DFT results

According to B2GP-PLYP-D3(BJ)//ωB97X-D3(BJ), the gas-phase dissociation IrCl3(NH2) → IrCl3 + NH2 (remark: not checked against measurements; spin-contaminated) has a D_0 of 2.52 eV.